Calculated properties

tetragonal As2 Nb1 Si2 Ti1 (P4mm) by PBEsol+DMFT -> largest lasting moment of a d shell in the paramagnet 0.097 μB, largest instantaneous moment of a d shell 1.710 μB, mass enhancement of the quasiparticles 1.071
cubic Co1 Si1 Ta1 (F-43m) by PBEsol+DMFT -> largest lasting moment of a d shell in the paramagnet 0.015 μB, largest instantaneous moment of a d shell 1.366 μB
orthorhombic Mg2 Ni1 O4 (Cmmm), using the Mg₂PdO₄ cell parameters by PBEsol+DMFT -> largest lasting moment of a d shell in the paramagnet 0.052 μB, largest instantaneous moment of a d shell 1.188 μB
cubic perovskite BaNbO3 (Pm-3m), -2% biaxial strain in the (110) plane by PBEsol+DMFT -> largest lasting moment of a d shell in the paramagnet 0.192 μB, largest instantaneous moment of a d shell 1.484 μB, mass enhancement of the quasiparticles 1.231
monoclinic Ga3 Mo2 O12 W1 (C2/m) by PBEsol+DMFT -> largest lasting moment of a d shell in the paramagnet 0.327 μB, largest instantaneous moment of a d shell 1.579 μB, mass enhancement of the quasiparticles 1.496
tetragonal bilayer strontium ruthenate (I4/mmm) by PBEsol+DMFT -> largest lasting moment of a d shell in the paramagnet 1.196 μB, largest instantaneous moment of a d shell 1.835 μB, mass enhancement of the quasiparticles 2.580
V2Pt6B (Fm-3m) by PBEsol+DMFT -> largest lasting moment of a d shell in the paramagnet 2.422 μB, largest instantaneous moment of a d shell 2.801 μB
tetragonal Pt3 Ti1 Zn2 (P4/mmm) by PBEsol+DMFT -> largest lasting moment of a d shell in the paramagnet 0.287 μB, largest instantaneous moment of a d shell 1.617 μB, mass enhancement of the quasiparticles 1.179